Simulation summary

TiWP$_2$ [Imm2] by r²SCAN => mean Bader basin volume V$_{Bader}$ of Ti 9.4 Å³, mean Bader basin volume V$_{Bader}$ of W 15.3 Å³, mean Bader basin volume V$_{Bader}$ of P 17.1 Å³
C$_8$H$_8$Cl$_2$CuN$_4$O$_8$ [C2/c] by r2SCAN+rVV10 => mean Bader basin volume V$_{Bader}$ of Cu 9.7 Å³, mean Bader basin volume V$_{Bader}$ of C 9.4 Å³, mean Bader basin volume V$_{Bader}$ of O 15.8 Å³, mean Bader basin volume V$_{Bader}$ of N 12.5 Å³, mean Bader basin volume V$_{Bader}$ of H 4.5 Å³, mean Bader basin volume V$_{Bader}$ of Cl 5.4 Å³
Fr$_2$KAmF$_6$ [Fm$\bar{3}$m] by r²SCAN => mean Bader basin volume V$_{Bader}$ of Fr 41.5 Å³, mean Bader basin volume V$_{Bader}$ of K 18.4 Å³, mean Bader basin volume V$_{Bader}$ of Am 17.9 Å³, mean Bader basin volume V$_{Bader}$ of F 17.9 Å³
Ba$_2$Pd$_3$AuGa$_4$ [P$\bar{4}$m2] by r²SCAN => mean Bader basin volume V$_{Bader}$ of Ba 25.1 Å³, mean Bader basin volume V$_{Bader}$ of Pd 23.7 Å³, mean Bader basin volume V$_{Bader}$ of Au 24.9 Å³, mean Bader basin volume V$_{Bader}$ of Ga 17.7 Å³
CaZn2WN4 [Pmn21] by r²SCAN => mean Bader basin volume V$_{Bader}$ of Ca 12.6 Å³, mean Bader basin volume V$_{Bader}$ of Zn 11.2 Å³, mean Bader basin volume V$_{Bader}$ of W 12.0 Å³, mean Bader basin volume V$_{Bader}$ of N 15.2 Å³
Sc$_6$MnCo$_5$ [Immm] by r²SCAN => mean Bader basin volume V$_{Bader}$ of Sc 11.0 Å³, mean Bader basin volume V$_{Bader}$ of Mn 20.6 Å³, mean Bader basin volume V$_{Bader}$ of Co 21.2 Å³
LaMnAl$_{11}$O$_{19}$ [P6$_3$mc] by r2SCAN+U => mean Bader basin volume V$_{Bader}$ of La 17.6 Å³, mean Bader basin volume V$_{Bader}$ of Mn 10.6 Å³, mean Bader basin volume V$_{Bader}$ of Al 3.2 Å³, mean Bader basin volume V$_{Bader}$ of O 12.5 Å³
C$_{12}$H$_{12}$CoO$_6$ [P2$_1$/c] by r2SCAN+rVV10 => mean Bader basin volume V$_{Bader}$ of Co 9.1 Å³, mean Bader basin volume V$_{Bader}$ of H 5.1 Å³, mean Bader basin volume V$_{Bader}$ of C 10.2 Å³, mean Bader basin volume V$_{Bader}$ of O 15.0 Å³